{"compound": "ZnLi", "space_group": "No. 131", "method": "DFT (PBE)", "density of states within about 0.4 eV of the Fermi level [states/eV per atom]": 0.306}
{"compound": "Ga₃O₄", "space_group": "No. 227", "system": "fixed Co₃O₄ cell", "method": "DFT (PBE)", "density of states within about 0.4 eV of the Fermi level [states/eV per atom]": 0.195}
{"compound": "LuBa2Cu3O6", "space_group": "P4/mmm", "system": "+1.6% uniaxial strain along [001]", "method": "SCAN", "remark": "doubtful", "density of states within about 0.4 eV of the Fermi level [states/eV per atom]": 0.226}
{"compound": "Zn₂Ta", "space_group": "No. 194", "system": "+2% biaxial strain parallel to (0001)", "method": "DFT (PBE)", "density of states within about 0.4 eV of the Fermi level [states/eV per atom]": 0.506, "energy relative to the unstrained cell [meV/atom]": 9.975, "mean in-plane stress, positive in tension [GPa]": 5.396}
{"compound": "Pt₄SSe₄Te₃", "space_group": "No. 6", "method": "PBE+D3(BJ)", "remark": "doubtful", "density of states within about 0.4 eV of the Fermi level [states/eV per atom]": 0.311}
{"compound": "MnFePd", "space_group": "I4mm", "method": "DFT (PBE)", "density of states within about 0.4 eV of the Fermi level [states/eV per atom]": 1.153, "largest spin moment on one atom [μB]": 2.554}
{"compound": "InB₂Sb₃", "space_group": "No. 156", "method": "DFT (PBEsol)", "density of states within about 0.4 eV of the Fermi level [states/eV per atom]": 0.374}
{"compound": "Al₂Ni₇Ge₂", "space_group": "No. 187", "method": "DFT (PBE)", "density of states within about 0.4 eV of the Fermi level [states/eV per atom]": 0.560}
{"compound": "Mn₅C₂", "space_group": "No. 15", "method": "r2SCAN meta-GGA", "density of states within about 0.4 eV of the Fermi level [states/eV per atom]": 1.097}
{"compound": "CrNb₄TaN₆", "space_group": "No. 156", "method": "MS2", "density of states within about 0.4 eV of the Fermi level [states/eV per atom]": 0.284}
{"compound": "CrTiN₂", "space_group": "No. 74", "method": "DFT-LDA", "density of states within about 0.4 eV of the Fermi level [states/eV per atom]": 0.611, "spin polarisation near the Fermi level [%]": 22.98, "largest spin moment on one atom [μB]": 2.124}
{"compound": "ordered WGe₀.₅Si₁.₅", "space_group": "No. 12", "system": "uniaxial strain ε = +1.5% along [100]", "method": "DFT (PBEsol)", "density of states within about 0.4 eV of the Fermi level [states/eV per atom]": 0.176, "energy relative to the unstrained cell [meV/atom]": 4.430, "uniaxial stress, positive in tension [GPa]": 6.705}
{"compound": "CoCdO₃", "space_group": "No. 123", "system": "P4/mmm before relaxation", "method": "DFT (PBE)", "density of states within about 0.4 eV of the Fermi level [states/eV per atom]": 0.564, "spin polarisation near the Fermi level [%]": -66.10, "largest spin moment on one atom [μB]": 1.692}
{"compound": "Be2NiZnAl2", "space_group": "Pm", "method": "DFT (PBEsol)", "density of states within about 0.4 eV of the Fermi level [states/eV per atom]": 0.323}
{"compound": "Mn₂ZnSe₄", "space_group": "No. 227", "method": "DFT (PBEsol)", "density of states within about 0.4 eV of the Fermi level [states/eV per atom]": 0.557, "spin polarisation near the Fermi level [%]": 18.11, "largest spin moment on one atom [μB]": 3.531}
{"compound": "Zr₂Ag", "space_group": "No. 69", "method": "DFT (PBEsol)", "density of states within about 0.4 eV of the Fermi level [states/eV per atom]": 0.713}